Calculated properties

Task: estimate the DFT (PBEsol) result for Fe2HfSi2 (space group Pbcm).
Answer: near-Fermi-level density of states (DOS, window half-width ≈ 0.4 eV) 0.644 states/eV per atom, degree of spin polarisation around EF -8.86 % and maximum atom-resolved spin moment 1.024 Bohr magnetons

Q: What does r2SCAN meta-GGA give for a Ga-on-Ge substitution in CoGeTi (space group Pnma) (1/8 substitution)?
A: The near-Fermi-level density of states (DOS, window half-width ≈ 0.4 eV) is 0.689 states/eV per atom.

Task: estimate the HSE06 hybrid DFT result for ordered Mg0.25Cd0.25Zn0.5O (space group I-4).
Answer: length of lattice vector a 4.698 Å and c lattice constant 9.323 Å

Task: estimate the HISS+SOC result for the (101) surface of Br4Cl2Cs2Po (space group I4/mmm) (6.3 Å thin film).
Answer: E_vac − E_VBM 7.16 eV

Q: What does r2SCAN+rVV10 give for CFeY2Zn (space group P4/mmm)?
A: The near-Fermi-level density of states (DOS, window half-width ≈ 0.4 eV) is 0.436 states/eV per atom.

Task: estimate the DFT (PBEsol) result for a slab model of the (11-20) surface of ordered HfSb0.5As0.25P0.25 (thickness: approx. 8 Å).
Answer: electron work function 4.16 eV

Task: estimate the HSE06 hybrid DFT result for a neutral vanadium interstitial in C4MoTi6V (space group R3m) (24-site supercell, all Δμ = 0 relative to the elemental phases) (remark: doubtful: it includes the strain energy of another functional's geometry).
Answer: defect formation enthalpy ΔHf 3.83 eV

Q: What does BEEF-vdW give for the (100) surface of ordered Cd0.4Hg0.4Zn0.2Te (space group I-4m2) (6.8 Å thin film)?
A: The conduction band minimum below the vacuum level is 4.26 eV.

Task: estimate the DFT (PBEsol) result for the (11-20) surface of La4Zn3Ga (space group R-3m) (13.1 Å film).
Answer: near-Fermi-level density of states (DOS, window half-width ≈ 0.2 eV) 0.946 states/eV per atom

Q: What does r2SCAN+rVV10 give for a Pb-on-Si substitution (site 3 of 4) in ordered Sn0.0625Si0.4375Ge0.5 (space group P-4m2) (1/14 substitution)?
A: The substitution energy E_sub is 0.89 eV.

Q: What does HSE06 hybrid DFT give for Hf substituting for Bi (site 2 of 2) in BiTaO4 (space group P-1) (1 in 4) (remark: doubtful: it includes the strain energy of another functional's geometry)?
A: The substitution energy E_sub is -4.38 eV.

Task: estimate the vdW-DF-cx result for rock-salt tantalum carbide.
Answer: near-Fermi-level density of states (DOS, window half-width ≈ 0.4 eV) 0.315 states/eV per atom

Q: What does HSE06 hybrid DFT give for the (11-20) surface of YCuSe2 (space group P3m1) (4.0 Å film)?
A: The E_vac − E_VBM is 5.78 eV.

Q: What does DFT (PBEsol) give for a slab model of the (100) surface of AuGaNi2 (~9 Å thick, indexed on the ordered crystal's axes, outermost Ni replaced by Pt)?
A: The electron work function is 4.98 eV.

Task: estimate the HSE06 hybrid DFT result for a Sb-on-Te substitution in Ag2Ba2F2SeTe (space group P4mm) (1/4 substitution) (remark: doubtful).
Answer: total spin magnetic moment of the cell 1 Bohr magnetons

Task: estimate the HISS+SOC result for Hf7Ti5N16 (space group Pm) (remark: doubtful: it includes the strain energy of another functional's geometry).
Answer: ΔH_mix relative to Hf3N4 (Pnma) and Ti3N4 (Pnma) 33.00 meV/atom

Task: estimate the DFT (PBEsol) result for a slab model of the (110) surface of Ni2W (film thickness ~11 Å, {111}-oriented with respect to the parent cubic axes).
Answer: calculated VBM–CBM gap 0.00 eV

Q: What does r2SCAN+rVV10 give for a neutral V-on-Mn antisite (next to 6 Mn and 8 V) in TaV2Mn3 (space group P4/mmm) (24-atom cell)?
A: The near-Fermi-level density of states (DOS, window half-width ≈ 0.4 eV) is 0.496 states/eV per atom.

Task: estimate the optB88-vdW result for neutral N on the S site in NSSc2 (space group P6_3/mmc) (32-site supercell, all Δμ = 0 relative to the elemental phases) (remark: doubtful: it includes the strain energy of another functional's geometry).
Answer: defect formation enthalpy ΔHf 1.43 eV

Task: estimate the SevenNet-l3i5 (machine-learned potential) result for the (110) surface of AgIn5 (space group P4/mmm) (9.2 Å thin film).
Answer: surface energy σ 0.31 J m-2

Task: estimate the HSE06+D3 result for a sheet of MgPSe3 (space group R-3) (2 layers).
Answer: energy of cleavage 0.21 J m-2

Task: estimate the r2SCAN meta-GGA result for HfSTe (space group P3m1) (remark: doubtful: it includes the strain energy of another functional's geometry).
Answer: formation enthalpy -1.39 eV/atom

Task: estimate the r2SCAN meta-GGA result for the (110) surface of Cu2LaY (space group Fm-3m) (9.9 Å thin film).
Answer: near-Fermi-level density of states (DOS, window half-width ≈ 0.2 eV) 0.868 states/eV per atom

Q: What does DFT (PBEsol) give for Ta substituting for Pt (site 1 of 2) in Pt3Al (space group I4/mcm) (1 in 24)?
A: The near-Fermi-level density of states (DOS, window half-width ≈ 0.4 eV) is 0.457 states/eV per atom.